r2SCAN+rVV10 gives a surface Ge atom (bonded to 3 Ge, and to In of the adsorbate; 0.2 Å below the adsorbate-free surface's top heavy atom; one of 2 alike) beside the adsorbed product of the step InMe3 → InMe2* + Me* on clean Ge(100)-p(2×2) surface with asymmetric dimers (coverage 0.78 per nm²) (remark: the product may have lower forms) a shortest bond length Ge-Ge of 2.47 Å, a longest bond length Ge-Ge of 2.51 Å and a bond length Ge-In (to the adsorbate) of 2.74 Å.